Calculated properties

Q: What does DFT-HSE06 give for a TaCu2Zn3(110) slab (space group P4/mmm) (t_film = 8.0 Å)?
A: The calculated energy gap is 0.00 eV.

Task: estimate the N12 result for TlFeSe2 (space group C2/m) (remark: not the ground state; doubtful).
Answer: calculated energy gap 0.00 eV
In the lab, it shows a band gap of 0.68 eV (electrical conductivity vs temperature).

Q: What does DFT-HSE06 give for a Ta3W3Mo(11-20) slab (space group R3m) (t_film = 4.5 Å)?
A: The calculated energy gap is 0.00 eV.

Task: estimate the DFT-r2SCAN result for a (100) surface slab of WCo2Ni (thickness ≈ 9 Å, indexed as {110} in the underlying tetragonal cell, Ir substituted for the outermost Co).
Answer: calculated energy gap 0.00 eV

Q: What does PBEsol+DMFT give for PVS4 (space group C2/m)?
A: The calculated energy gap is 0.00 eV.

Task: estimate the DFT-HSE06 result for the (010) surface of Sr5AgO6 (space group C2/m) (10.5 Å film).
Answer: calculated energy gap 0.00 eV

Task: estimate the r²SCAN+D3(BJ)-ATM result for a Rh2PdSi2(101) slab (space group P4/mbm) (t_film = 10.3 Å).
Answer: calculated energy gap 0.00 eV

Q: What does r²SCAN+rVV10 give for a Ti5C4O(001) slab (space group Immm) (t_film = 15.2 Å)?
A: The calculated energy gap is 0.00 eV.

Task: estimate the HSE12 result for a MnNi3Zn2(10-10) slab (space group P-3m1) (t_film = 10.4 Å).
Answer: calculated energy gap 0.00 eV

Q: What does GW (G0W0 from r²SCAN) give for KCl3 (space group P-1)?
A: The calculated energy gap is 5.30 eV.

Q: What does DFT-HSE06 give for an Ir2CoAl(11-20) slab (space group P3m1) (t_film = 4.1 Å)?
A: The calculated energy gap is 0.00 eV.

Task: estimate the MVS result for CdZn2S2Se (space group R3m).
Answer: calculated energy gap 1.86 eV

Task: estimate the DFT-PBEsol result for a (001) surface slab of Co2Ag2Cu (~11 Å thick, indexed on the ordered crystal's axes, outermost Ag replaced by In).
Answer: calculated energy gap 0.00 eV

Q: What does optPBE-vdW give for Ba2Ag4BiAs3 (space group P-4m2)?
A: The calculated energy gap is 0.00 eV.

Task: estimate the DFT-HSE06 result for Mg3ZnCd2S3Se3 (space group Cm).
Answer: calculated energy gap 2.71 eV

Task: estimate the DFT-PBEsol result for Sr3SeTe2 (space group Immm).
Answer: calculated energy gap 1.61 eV